{"formula": "LiTi2Cl6", "sg": "Fdd2", "xc": "PBE", "largest atomic moment [μB]": 1.12, "magnetisation [T]": 0.18, "lead of parallel spins over the best other order [meV per magnetic atom]": 42}
{"formula": "Rb2KMgCl5", "sg": "P4/mmm", "xc": "r2SCAN+rVV10", "density [g/cm³]": 2.58, "energy above competing phases [meV/atom]": 22, "cohesive energy [eV/atom]": 3.50}
{"formula": "Cr2RbHTe2", "sg": "P4/mmm", "xc": "r2SCAN+rVV10", "density [g/cm³]": 5.31, "energy above competing phases [meV/atom]": -13, "cohesive energy [eV/atom]": 3.16, "states at Fermi level [per eV per atom]": 0.61}
{"formula": "MnBaO2", "sg": "Cmcm", "xc": "r²SCAN", "magnetic moment [μB per atom]": 0.00}
{"formula": "cesium silver indium chloride double perovskite", "xc": "r²SCAN", "calculated least direct gap [eV]": 1.60}
{"formula": "Os2VTa3B3", "sg": "Pmma", "xc": "PBE", "formation energy [eV per atom]": -0.62}
{"formula": "hexagonal GST", "sg": "P-3m1", "xc": "r2SCAN+D4", "formation energy [eV per atom]": -0.08, "observed": "formation enthalpy = -96.16 kJ/mol (layered tetradymite-like, 298 K, silver-saturated, extrapolated from 455-505 K, EMF of galvanic cells)"}
{"formula": "BeMnGe", "sg": "P63/mmc", "xc": "r²SCAN", "density [g/cm³]": 5.88, "energy above competing phases [meV/atom]": 169, "cohesive energy [eV/atom]": 3.64, "states at Fermi level [per eV per atom]": 0.18}
{"formula": "Mn2Na2O5", "sg": "P-1", "xc": "r2SCAN+U", "density [g/cm³]": 4.10}
{"formula": "WRuLiO6", "sg": "P-421m", "case": "transition: Néel", "xc": "PBE force theorem", "Curie-Weiss temperature by the force theorem [K]": -222, "magnon bandwidth by the force theorem [meV]": 112, "magnon speed by the force theorem [km/s]": 35.9}
{"formula": "Pb2Lu", "sg": "I4/mmm", "xc": "r²SCAN", "formation energy [eV per atom]": -0.18}
{"formula": "KTiCl3", "sg": "Pnma", "xc": "r2SCAN+U+rVV10", "largest altermagnetic splitting [eV]": 0.00, "mean altermagnetic splitting [eV]": 0.001, "lead of the best altermagnetic order over the best other [meV per magnetic atom]": 3.3}
{"formula": "HoCsTe2", "sg": "R-3m", "xc": "PBE", "remark": "4f moments left out", "magnetic moment [μB per atom]": 0.00}
{"formula": "MoBeZn2N4", "sg": "Pna21", "xc": "r2SCAN+rVV10", "calculated band gap [eV]": 2.57}
{"formula": "manganese ferrite", "sg": "P-1", "xc": "r2SCAN+U", "density [g/cm³]": 5.03, "energy above competing phases [meV/atom]": 49, "observed": "MnFe2O4 (spinel, Fd-3m): density = 4.8 g/cm³"}
{"formula": "BiCs2Br6", "sg": "Fm-3m", "xc": "r2SCAN+rVV10", "volume [Å³ per atom]": 35.7}
{"formula": "Re3PS3", "sg": "P-1", "xc": "r2SCAN with spin-orbit coupling", "spin splitting at the valence edge in r2SCAN [meV]": 0.000, "Rashba coefficient of the valence edge in r2SCAN [eV Å]": 0.00, "spin splitting at the conduction edge in r2SCAN [meV]": 0.000, "Rashba coefficient of the conduction edge in r2SCAN [eV Å]": 0.00, "valley splitting of the valence edge in r2SCAN [meV]": 0.000}
{"formula": "LaCsS2", "sg": "R3m", "xc": "r2SCAN+rVV10", "density [g/cm³]": 4.31, "energy above competing phases [meV/atom]": 23, "cohesive energy [eV/atom]": 4.95}
{"formula": "FeNi2OF5", "sg": "I41md", "xc": "r2SCAN+U", "density [g/cm³]": 4.71, "energy above competing phases [meV/atom]": 34}
{"formula": "PtMgCa", "sg": "Pnma", "xc": "r²SCAN", "volume [Å³ per atom]": 21.6}
{"formula": "VNa4O4F", "sg": "Cc", "xc": "PBE", "formation energy [eV per atom]": -2.26}
{"formula": "AlNaS2", "sg": "P-3m1", "xc": "r2SCAN+rVV10", "volume [Å³ per atom]": 17.7}
{"formula": "cubic Laves phase Fe2Gd", "xc": "PBE", "calculated band gap [eV]": 0.00}
{"formula": "Be2CaN2", "sg": "I4/mcm", "xc": "HSEsol", "formation energy [eV per atom]": -1.23}